Calculated properties

r2SCANh gives trigonal GaAl<sub>2</sub>NP<sub>2</sub> in P3m1, trigonal (+0.5% (0001) biaxial strain) a calculated minimum vertical band gap of 1.039 eV.